DFT results

Ti<sub>4</sub>Pd<sub>3</sub>CaO<sub>12</sub> [Im-3, no. 204], vanadium substitutional on Ti, 1 out of 8 by PBE0 → calculated largest energy gap near the Fermi level 1.006 eV, calculated highest occupied to lowest unoccupied eigenvalue gap 0.000 eV, total spin moment per cell 1 μ_B, largest on-site spin moment 1.032 μ_B
ordered NbW<sub>0.5</sub>Mo<sub>1.5</sub>(010) slab [Cmmm, no. 65], 6.7 Å slab by r2SCAN+SOC → workfunction 4.70 eV
Sc6Bi3Te2S [C2/m] by r2SCAN → average distance d<sub>avg</sub> from Te to the 6 nearest atoms 2.967 Å, average distance d<sub>avg</sub> from S to the 6 nearest atoms 2.690 Å
ZnSiPAs [I212121], Ge substituting for As, 1 in 8 by LDA (remark: doubtful) → total spin moment per cell 0.159 μ_B, largest on-site spin moment 0.065 μ_B